Computed values

## scheelite-type calcium molybdate
r2SCAN meta-GGA results
average Ca Bader charge: 1.67 e
average Mo Bader charge: 2.76 e
average O Bader charge: -1.11 e

## monoclinic Ag$_{2}$K$_{3}$CsAs$_{2}$ (space group Pm, No. 6)
r²SCAN+rVV10 results
m$_{h}$* along b: 4.3 m0
hole mass 15° off [101]: 4.6 m0
hole mass 19° off [10$\bar{1}$]: 7.3 m0

## orthorhombic Ca$_{3}$SbP (space group Pmma, No. 51)
r²SCAN+rVV10 results
interband imaginary permittivity ε″ at 3 eV: 9.4
interband imaginary permittivity ε″ at 5 eV: 7.2

## orthorhombic Ga$_{3}$Sr$_{2}$Ge (space group Fmmm, No. 69)
r2SCAN meta-GGA results
spectral reflectance R(λ) at 450 nm: 41 %
spectral reflectance R(λ) at 550 nm: 50 %
spectral reflectance R(λ) at 633 nm: 45 %
spectral reflectance R(λ) at 650 nm: 44 %

## orthorhombic CoTeI (space group Pmmn, No. 59)
r²SCAN+rVV10 results
average Bader volume per Co atom: 12.1 Å^3
average Bader volume per Te atom: 27.6 Å^3
average Bader volume per I atom: 39.0 Å^3

## tetragonal Pt$_{2}$Zr$_{2}$Ge (space group P4/mbm, No. 127)
r2SCAN meta-GGA results
germanium 4p occupation number per atom: 2.9
barycentre of the filled part of the Ge 4p band referenced to the Fermi energy: -3.37 eV

## Cs2BaCd2O4 (space group C2/m)
r²SCAN shifted to the HSE06 gap results
refractive index n (λ → ∞): 1.90
ε$_{inf}$: 3.62
589 nm refractive index: 1.97
long-wavelength birefringence: 0.142
Δn(589 nm): 0.166
Abbe's number: 16

## C18H20B2F6MnN12Sb (space group P-1)
r²SCAN+rVV10 results
volume: 10 Å³/atom

## Ca3Ga4Ge4 (space group Immm)
r2SCAN meta-GGA results
germanium 4p occupation number per atom: 3.1
barycentre of the filled part of the Ge 4p band referenced to the Fermi energy: -3.15 eV

## CdGaAlTeS3 (space group P1)
r²SCAN+rVV10 results
V$_{zz}$(Cd): -4.04 ×10²¹ V/m²
Cd quadrupolar asymmetry parameter η$_{Q}$: 0.98
V$_{zz}$(Ga): 0.90 ×10²¹ V/m²
Ga quadrupolar asymmetry parameter η$_{Q}$: 0.80
abs(C$_{Q}$) for Ga: 3.71 MHz
highest ν$_{NQR}$(Ga): 2.04 MHz

## BiSnS2Cl (space group C2/m)
r²SCAN+rVV10 results
average Bader volume per Bi atom: 23.5 Å^3
average Bader volume per Sn atom: 21.8 Å^3
average Bader volume per S atom: 27.9 Å^3
average Bader volume per Cl atom: 31.6 Å^3

## rhombohedral Y$_{8}$SiSe$_{3}$S$_{4}$ (space group R$\bar{3}$m, No. 166)
r2SCAN meta-GGA results
barycentre of the filled part of the S 3p band referenced to the Fermi energy: -5.50 eV